Ta-site P in amorphous TaB2 (averaged over sites) was studied in PBEsol on r2SCAN geometries (remark: not checked against measurements; a learned potential made the glass), where its E_sub with μ_P and μ_Ta set to the bulk elements equals 3.11 eV.
Within HSE06-D3(BJ)//r2SCAN+rVV10, the etch step (*Ge)GeF3 + HF(g) + NH3(g) → *GeH + GeF4(g) + NH3(g) (HF breaking the last Ge-Ge back bond, with NH3 as the proton's relay; once the site has reacted with 2 HF) on dimerized Ge(100)-(2×1) with one terminal Ge-H bond per dimer atom (simulation cell of 1.28 nm²) (remark: not checked against measurements; may include the relief of strain in an etched pit) is found to have a net energy change from isolated reactants to isolated products of 0.54 eV, an E(adsorbed products) − E(separated reactants) of -0.06 eV and an energy to remove the two co-adsorbed product molecules to the gas phase of 0.59 eV.
Within r2SCAN ΔSCF on r2SCAN+rVV10 geometries, a surface Al atom (bonded to 7 Al, and to Cl of the adsorbate; 0.3 Å above the adsorbate-free surface's top heavy atom) beside intact adsorbed WCl5 on bare Al(111) (coverage 0.91 per nm²) (remark: its lab check passed, but had no case like this; may be in another magnetic state) is found to have an Al 2p3/2 core-level binding energy (CLBE, Fermi-level reference, aligned to one measured peak) of 72.78 eV, an Al 2p3/2 relative binding energy (substrate line set to zero) of 0.13 eV, an initial-state Al 2p3/2 chemical shift referenced to the substrate signal of 0.47 eV and an Al 2p3/2 XPS shift due to final-state effects, measured from the substrate's own peak of -0.34 eV.
An O atom (of a hydroxyl; neighbours Ga at 2.02 Å (which has 3 O), Zn at 2.03 Å (5 O), Ga at 2.12 Å (5 O); H at 0.997 Å; 1.0 Å from the defect) at interstitial H (charge -1; as a hydroxyl; nearest metals Ga at 2.5 Å, Zn at 2.5 Å, Zn at 2.6 Å, Ga at 2.7 Å and In at 2.9 Å) in amorphous In-Ga-Zn oxide (In:Ga:Zn = 1:3:2) was studied in r2SCAN meta-GGA (remark: such values missed their lab check; a learned potential made the glass; metals trap two of the electrons, and in HSE06 such forms are almost never as stable as charge +1; includes a lasting rearrangement of the glass), where its ¹⁷O quadrupole coupling constant (C_Q) equals -4.20 MHz and its quadrupolar asymmetry equals 0.23.
the aqueous cleavage of the Si-O bond of Si(OH)3-OTi(OH)3 (a cluster model of a silicate of Ti) by water (helped by H3PO4) (3 further explicit waters, etchant at 1 mol/L, associative path) was studied in ωB97M-V/SMD//B3LYP-D4 (remark: this method missed its lab check; includes the metal's uptake of water; the metal may hold too few waters; forms with a further bridge, which can be much lower, were left out), where its free energy of the pre-reaction complex with respect to the isolated reactants at 25 °C equals -28.1 kJ/mol, its ΔG‡(TS1) relative to separated reactants (Si–O formation + 2 H transfers, 25 °C) equals 48.0 kJ/mol, its ΔG(INT) vs. separated reactants (adduct, 25 °C) equals 41.9 kJ/mol, its ΔG of TS2 vs. separated reactants (Si–O cleavage, 25 °C) equals 53.3 kJ/mol and its ΔG_PC relative to isolated reactants (T = 25 °C) equals 1.6 kJ/mol.
gaseous WPhF5 (name: pentafluoro(phenyl)tungsten) was studied in G0W0@ωB97X-D3(BJ)//ωB97X-D3(BJ) (remark: not checked against measurements), where its binding energy of the occupied level numbered 7 from the HOMO, degenerate sets counted once equals 14.6 eV, its binding energy of the occupied level numbered 8 from the HOMO, degenerate sets counted once equals 14.7 eV, its binding energy of the occupied level numbered 9 from the HOMO, degenerate sets counted once equals 15.1 eV, its binding energy of the occupied level numbered 10 from the HOMO, degenerate sets counted once equals 15.5 eV, its binding energy of the occupied level numbered 11 from the HOMO, degenerate sets counted once equals 15.6 eV and its binding energy of the occupied level numbered 12 from the HOMO, degenerate sets counted once equals 15.8 eV.
Within r2SCAN meta-GGA, an O atom (bonded to 2 Ga and 1 Zn; 2.48 Å from the defect) at interstitial H (charge -1; as H on metal; nearest metals Zn at 1.6 Å, Ga at 1.8 Å, Zn at 2.4 Å, Ga at 3.0 Å and Zn at 3.1 Å) in Ga-Zn-O in the amorphous phase (Ga:Zn at. ratio 1:1) (remark: such values missed their lab check; a learned potential made the glass; usually not the lowest form at this charge) is found to have a ¹⁷O quadrupole coupling constant (C_Q) of 4.53 MHz and a quadrupolar asymmetry of 0.64.
Within r2SCAN meta-GGA, the barium-hydrogen pair (Ba_Hf–H_i) in monoclinic hafnium oxide (overall spin moment 1 μB when the defect charge is 0, 0 μB when it is -1, metastable arrangement when it is -1) (remark: one charge is never the lowest (negative U); such barriers missed their lab check, and real ones can be far lower) is found to have a classical barrier to electron trapping by the defect in charge state 0, from configuration-coordinate curves of 0.94 eV.
Within RPBE ΔSCF on r2SCAN+rVV10 geometries, a surface Ru atom (bonded to H and 9 Ru; level with the adsorbate-free surface's top heavy atom) beside intact adsorbed Hf(OiPr)4 on pristine ruthenium (0001) substrate (coverage 0.63 × 10¹⁴ cm⁻²) (remark: its lab check passed, but had no case like this) is found to have a Ru 3d5/2 core-level binding energy (CLBE, Fermi-level reference, aligned to one measured peak) of 279.64 eV and a Ru 3d5/2 relative binding energy (substrate line set to zero) of -0.36 eV.
Within LAK on r2SCAN geometries, an In atom (bonded to 5 O at 2.05 to 2.21 Å) in In-Ga-O in the amorphous phase (In:Ga at. ratio 3:1) (no defects, quench #5) (remark: such values missed their lab check, which had only other elements; a learned potential made the glass) is found to have a C_Q (e²qQ/h) of ¹¹⁵In of 112 MHz.
The zirconium-oxygen pair (Zr_Si–O_i) in alpha-quartz silica (overall spin moment 1 μB when the defect charge is -1, 0 μB when it is -2, metastable arrangement when it is -1) was studied in HISS (remark: such barriers missed their lab check, and real ones can be far lower), where its classical barrier to electron trapping by the defect in charge state -1, from configuration-coordinate curves equals 0.50 eV, its Marcus-theory energy barrier to electron capture, initial charge -1 equals 0.53 eV and its Marcus barrier for hole capture in charge state -2 equals 0.90 eV.
Within PBEsol on r2SCAN geometries, Ta migration by the vacancy mechanism in Mo3Al [Pm-3n] (on Mo's site, paired with a vacancy of Mo) (remark: not checked against measurements; an upper bound; activation energies built on it missed their lab check) is found to have a migration barrier E_m (∥ [100]) of 3.71 eV, an upper limit on the migration energy for diffusion in all three dimensions of 3.71 eV and a highest saddle-point energy for solute jumps, relative to the most stable solute–vacancy pair of 3.44 eV.
Within RPBE, Ag-segregated Mo(110)/3C-SiC(111) coincidence interface, Si-terminated (A = 0.84 nm² per solute, coincidence lattice of 6:5 surface meshes, azimuthal rotation 19.5°, SiC strained by 2.3% and 0.2%) (remark: the same calculation in r2SCAN missed its lab check; an idealized interface, with no sites tried inside the SiC; includes a transfer of charge that parted faces wouldn't have) is found to have a free-surface minus interface segregation energy per solute atom (Rice-Wang, negative = embrittling), with the solute on the SiC fracture surface of -1.38 eV.
Within r2SCAN meta-GGA, an O atom (bonded to 4 Zn; 2.79 Å from the defect) at an O vacancy holding two H (charge 0; as two H on metals; the missing O was bonded to 2 In and 2 Zn; nearest metals Zn at 1.9 Å, In at 2.2 Å, In at 2.5 Å, Zn at 2.7 Å and Zn at 3.6 Å) in In-Zn-O in the amorphous phase (In:Zn at. ratio 1:5) (remark: such values missed their lab check; a learned potential made the glass) is found to have a ¹⁷O quadrupole coupling constant (C_Q) of 3.66 MHz and a quadrupolar asymmetry of 0.81.
diffusion of the pair of substitutional Fe and a vacancy on Ti sites along the Σ13 (510)[001] symmetric tilt grain boundary in rock-salt TiN was studied in r2SCAN meta-GGA (remark: not checked against measurements), where its segregation energy referenced to the identical defect in bulk TiN (negative values favor segregation) equals -0.86 eV.
the reaction Cu(P(CH3)3)(acac)* → Cu(P(CH3)3)* + acac* on Al-terminated θ-CuAl2(001) precovered with 10.9 Al per nm² (1.83 nm² cell, acac: acetylacetonate) was studied in harmonic transition-state theory on r2SCAN+rVV10//rev-vdW-DF2 (remark: the same calculation in rev-vdW-DF2 missed its lab check on clean surfaces' barriers; the saddle has no imaginary mode on a rigid slab; an earlier saddle may be higher), where its log10 of the reaction probability per gas-surface collision at 300 °C equals 0.0.